Simulation summary

1. structurally distorted (100)-oriented cubic TaN with a bare surface, S atom (bonded to H and C, and to Ta of the surface) of intact adsorbed BuSH, coverage 0.65 per nm²: r²SCAN+rVV10 (remark: the thin slab distorts; the surface is metastable, as it has a lower form) bond distance R(S–H) 1.35 angstrom, bond distance R(S–C) 1.83 angstrom, S–Ta bond length to the surface 2.63 angstrom, height along the surface normal, measured from the adsorbate-free slab's topmost heavy atom 2.0 angstrom
2. Al on Si's site with added H near the interface of nitrided SiO2 on the polar faces of 4H-SiC, 0.5 Å into the 4H-SiC from interface 1, the Si face, (0001), of 4H-SiC against nitrided SiO2: DFT-r2SCAN (remark: one site in one model; its depth differs with its charge; not checked against measurements) energy to release H into an interstitial site 4.9 Å into 4H-SiC, Fermi level at the 4H-SiC valence-band maximum 2.91 eV, dissociation energy to interstitial H 4.9 Å inside the 4H-SiC, Fermi level at the middle of the 4H-SiC band gap 2.91 eV
3. anatase TiO2 with 3 V for Ti and 1 Li for Ti in 16 formula units, lowest arrangement found, stress-free: HSE06 on r²SCAN+rVV10 geometries (remark: the same calculation in r2SCAN+rVV10 missed its lab check; these methods wrongly put other TiO2 phases below rutile) total energy referenced to the rutile polymorph -84.9 meV per formula unit
4. reaction Al(iPr-amd)Cl* → AlCl* + iPr-amd* on Al/Cu-terminated θ-CuAl2(101), iPr-amd: N,N'-diisopropylacetamidinate: optB88-vdW//rev-vdW-DF2 (remark: this method puts whole depositions too far uphill) reaction energy for separately adsorbed reactants and products 0.51 eV
5. SiO2/Si(001) (model 3), Si atom (bonded to 3 Si at 2.32 to 2.36 Å; 2.1 Å from the defect's centre; 4.6 Å into the Si from the interface) at a Si vacancy (charge -2; 3.4 Å into the Si from the interface) in a stack: PBEsol ΔSCF on HSE06 geometries (remark: atoms' shifts narrowly missed their lab check; one small model of the interface; the frozen core made Si's shifts 12% too large in test molecules) total minus initial-state Si 2p binding energy shift, both relative to the interior average of the defect-free Si -0.17 eV
6. hydroxylated α-Al2O3(0001) termination with 15.3 μ-OH/nm², Al atom (in C4H10AlO4; bonded to O and C, and to 3 O of the surface) of the adsorbed product of the step O-AlMe(OiPr)* + O3 → O-AlMe(OCMe2-OOOH)* (earlier: AlMe2(OiPr) monomer binds at O-H and loses Me as CH4), coverage 0.73 per nm²: PBEsol ΔSCF on r²SCAN+rVV10 geometries (remark: its lab check passed, but had no case like this; the product may have lower forms) Al 2p3/2 relative binding energy (substrate line set to zero) 0.19 eV
7. Ti at the Σ3 (111)[1-10] symmetric tilt grain boundary (coherent twin) in fcc Al, 1.21 solute atoms per nm²: RPBE (remark: the same calculation in r2SCAN missed its lab check; the solute's site lies off the boundary plane) most negative segregation energy among the sites, from the most stable site in bulk Al (negative = attractive) -0.04 eV
8. aluminum nitride, Ga–Hf complex (Ga_Al–Hf_Al), charge 0, spin 1/2, about C1 symmetry, nucleus: N with 4 Al at 1.87 to 1.90 Å, 3.56 Å from the atom with the most spin: DFT-HSE06 a_iso(¹⁴N) 25.6 MHz, ¹⁴N dipolar HFCC A_dip (A∥ = A_iso + 2A_dip) 1.78 MHz, net spin within the atom's Voronoi cell 0.050 electrons, integrated s spin density inside the atomic PAW sphere 0.008 electrons, p-projected spin magnetization within the atom's PAW sphere 0.022 electrons
9. substitutional Mo on the Al sublattice at the NiAl(110)/N-terminated wurtzite AlN(000-1) coincidence interface, one solute atom per 0.93 nm², matched at 8:11 surface cells, rotated by 12.4°, AlN strained by 3.7% and -2.7%: RPBE (remark: not checked against measurements; an idealized interface, with no sites tried inside the AlN) solute binding energy at the most stable site relative to a substitutional site in bulk NiAl, negative if bound -0.45 eV
10. surface decomposition of CH3CC* to CH2CC* + H* on the Al termination of Ni2Al3(10-11): harmonic transition-state theory on optB88-vdW//rev-vdW-DF2 (remark: the same calculation in rev-vdW-DF2 missed its lab check on barriers) log10 of the forward rate constant in s⁻¹ at 200 °C 2.3, log10 of the forward rate constant in s⁻¹ at 300 °C 4.1, log10 of the forward rate constant in s⁻¹ at 400 °C 5.4, log10 of the reverse rate coefficient in s⁻¹ per surface site at 300 °C, for unit coverages of the reacting species 2.4
11. bilayer of GaSe-type Ga2SSe (S-Ga-Ga-Se from the bottom) on PtSe2 in AbC CaaC stacking, sites lettered from the bottom, anions in capitals, strained to a common lattice: HSE06-D3(BJ) on r²SCAN+rVV10 geometries (remark: not checked against measurements) electrostatic potential difference (vacuum above minus vacuum below) 271.2 mV
12. β-Ga2O3 [C2/m], F on O's site next to Fe on Ga's site, in its lowest form at each charge: DFT-HSE06 (remark: the supercell may bias an open shell's anisotropy; not checked against measurements) strain derivative of the defect formation energy, dE_f/dε, for biaxial tension in the (001) plane, q = +1, EF at the VBM -45 meV/%, dE^f/dε under [100] uniaxial tension, charge state +1, EF = EV 5 meV/%
13. HfSiO4 [I41/amd], vanadium (V, which isn't a vacancy) on Hf's site, charge -2, spin 3/2, about C2v symmetry: r²SCAN on HSE06 geometries total hafnium spin population 0.03 electrons, total oxygen spin population 0.24 electrons, total silicon spin population 0.02 electrons, total vanadium spin population 2.70 electrons
14. amorphous oxide of In and Zn in the atomic ratio 1:5, Zn atom (neighbours O at 1.97, 2.01, 2.02 and 2.02 Å; nearest metal Zn at 2.93 Å; 2.94 Å from the defect) at interstitial H (charge +1; as a hydroxyl; nearest metals Zn at 2.3 Å, Zn at 2.4 Å, Zn at 2.5 Å, Zn at 2.5 Å and Zn at 2.8 Å): HSE06 on r²SCAN geometries (remark: such values missed their lab check; a learned potential made the glass) electric quadrupole interaction constant C_Q(⁶⁷Zn) 11.9 MHz, EFG asymmetry parameter η 0.81
15. α-quartz SiO2(0001) with 9.7 geminal silanols per nm², then OH replaced by Cl at 0.7 per nm², recoil ejection of SiCl(OH) from the surface, kick along the outward normal to the group SiCl(OH) as a whole, which has 2 Si-O bonds to the surface and whose Si lies 1.60 Å below the highest atom, 1.44 nm² cell at 0 K, one trajectory after a recoil of 21.83 eV, the departing fragment being the kicked atoms with any ligands that hung on them, less any that have broken away: r²SCAN molecular dynamics F_restore on the departing fragment, t = 7.49 fs 8.19 eV/Å, F_restore on the departing fragment, t = 15.15 fs 9.30 eV/Å, F_restore on the departing fragment, t = 24.83 fs 8.87 eV/Å, F_restore on the departing fragment, t = 35.63 fs 7.67 eV/Å, F_restore on the departing fragment, t = 50.92 fs 1.41 eV/Å, F_restore on the departing fragment, t = 68.92 fs 2.94 eV/Å
16. amorphous mixed oxide of indium, gallium and zinc in the atomic proportions 10:1:1, In atom (bonded to 6 O at 2.07 to 2.53 Å), defect-free, quenched sample 7: LAK on r²SCAN geometries (remark: such values missed their lab check, which had only other elements; a learned potential made the glass; the sign means little, as η is near 1) ¹¹⁵In quadrupolar coupling constant C_Q -296 MHz
17. Al_5 on single-layer MoSe2, unreacted with the surface: DFT-PBEsol (remark: the same calculation in r2SCAN+rVV10 missed its lab check) flat-lying to heaped or upright conversion energy -0.29 eV
18. transition state of the gas-phase abstraction Si(CH3)3(N(CH3)2) + Cl → Si(CH2)(CH3)2(N(CH3)2) + HCl, doublet path: ωB97X-D3(BJ) distance between the C and H atoms of the bond being broken 1.40 angstrom, C-H Mayer bond order (breaking bond) 0.41, length of the developing chlorine–hydrogen bond 1.47 angstrom, Mayer bond order of the forming Cl-H bond 0.61
19. rock salt AlN with Zn on 25% of the cation sites and Sn on 25% of the cation sites, stress-free, one quasi-random Al24Zn12Sn12N48 cell: HSE06 on r²SCAN+rVV10 geometries (remark: this method missed its lab check) calculated band gap Eg (counting any defect levels) 2.96 eV
20. elementary step Co(CO)2(NO)* + * → Co(CO)(NO)* + CO* on Co(0001): r²SCAN+rVV10//rev-vdW-DF2 (remark: the same calculation in rev-vdW-DF2 missed its lab check; a ligand is bound by another atom than usual) Ea from the adsorbed reactant 0.66 eV
21. gallium phosphide, diffusion of the Se_P-V_P complex, path: the lowest for long-range travel, charge -2: DFT-PBEsol (remark: a rival form or path lies close; not checked against measurements) migration volume (positive if pressure raises the barrier) -0.2 Å^3, lowest slope of migration energy vs. tensile biaxial strain in the (001) plane among hop orientations -15 meV/%, dE_m/dε for in-plane biaxial strain, (001) plane (ε > 0 in tension, max. over orientations) 17 meV/%, lower limit over orientations of the slope of hopping barrier versus tensile strain, uniaxial loading along [110] -94 meV/%, highest change in migration barrier per unit tensile strain over all orientations, uniaxial stress along [110] 111 meV/%
22. amorphous In-Zn oxide (In:Zn = 2:1), O atom (bonded to 4 In; 2.81 Å from the defect) at an O vacancy (charge +2; the missing O was bonded to 3 In; nearest metals In at 2.3 Å, In at 2.3 Å, In at 2.4 Å, Zn at 3.1 Å and In at 3.6 Å): DFT-r2SCAN (remark: not checked against measurements; a learned potential made the glass; without the cell's charged background, about 0.2 eV higher per unit of positive charge; with the core hole its sign may differ) O 1s binding energy shift without final-state effects, relative to the O average in the defect-free film 0.76 eV, defect-induced initial-state shift in the O 1s binding energy of the same atom 0.28 eV
23. bare (111) slab of bixbyite-phase In2O3, C atom (bonded to 3 H and N; C-N 1.44 Å) of intact adsorbed HfCp(NMe2)3, coverage 0.56 per nm²: r²SCAN ΔSCF on r²SCAN+rVV10 geometries (remark: not checked against measurements; at best metastable, as a reacted form is lower) carbon 1s binding energy relative to that of C bonded to 3 H and one N in cyclopentadienyl tris(dimethylamino)hafnium vapour -0.30 eV, C 1s core-level shift in the initial-state approximation, referenced to C bonded to 3 H and N in gaseous tris(dimethylamido)cyclopentadienylhafnium 0.63 eV, C 1s final-state shift with respect to C bonded to 3 H and N in the free HfCp(NMe2)3 molecule -0.93 eV
24. amorphous mixed oxide of indium, gallium and zinc in the atomic proportions 1:2:1, O atom (bonded to 2 Ga and 1 Zn; 3.55 Å from the defect) at interstitial H (charge +1; as a hydroxyl; nearest metals Ga at 2.4 Å, Ga at 2.4 Å, Zn at 2.6 Å, Zn at 2.7 Å and In at 2.8 Å): DFT-r2SCAN (remark: such values missed their lab check; a learned potential made the glass) ¹⁷O quadrupolar coupling constant C_Q 5.79 MHz, EFG asymmetry parameter η 0.29